DFT results

| formula | space group | case | theory | remark | heat of formation [eV atom⁻¹] | lab value |
|---|---|---|---|---|---|---|
| CuBiSeTe | R-3m | sheet, 1 layer | r²SCAN+D3(BJ) | - | -0.17 | - |
| As2 Ga1 Ni7 | I4/mmm | - | r2SCAN meta-GGA | - | -0.25 | - |
| Br1 Po1 Sc1 | Pmmn | - | rVV10 | - | -1.36 | - |
| Ga2 Mg1 Y2 | P4/mbm | - | PET-OMAD-S (machine-learned potential) | - | -0.60 | - |
| stibnite Sb2S3 | Pnma | - | MACE-MPA-0 (machine-learned potential) | doubtful: it includes the strain energy of another functional's geometry | -0.25 | formation enthalpy -0.312 eV/atom (298 K) |
| Mo1 Se3 | Cmcm | - | DFT-LDA | doubtful: it includes the strain energy of another functional's geometry | -0.05 | - |
| Al2 Fe1 Mn3 Zn2 | Fmmm | - | r²SCAN-L | doubtful: it includes the strain energy of another functional's geometry | -0.21 | - |
| Al1 C1 Cr1 Ta1 | P-6m2 | - | r2SCAN meta-GGA | - | -0.35 | - |
| Cl4 Cs2 O2 Ru1 | I4/mmm | - | HSE06 hybrid DFT | - | -1.30 | - |
| ordered YAs0.5Sb0.5 | P63/mmc | - | HSE06 hybrid DFT | doubtful: it includes the strain energy of another functional's geometry | -1.57 | - |
| P1 Pd1 Sr1 | P-6m2 | - | SevenNet-0 (machine-learned potential) | - | -1.01 | - |
| Ru3CoRh2Al6 | Cmmm | - | BLYP | - | -0.82 | - |
| C2 Hf2 N1 Zr1 | Cm | - | SevenNet-l3i5 (machine-learned potential) | - | -1.28 | - |
| Ni3Ti-type TiPt3 | - | - | r2SCAN meta-GGA | - | -0.92 | - |
| Ag2 S2 Sr1 | P-3m1 | - | DFT-LDA | doubtful: it includes the strain energy of another functional's geometry | -0.95 | - |
| Ir1 Rh1 V3 | Cmmm | - | DFT (PBEsol) | - | -0.28 | - |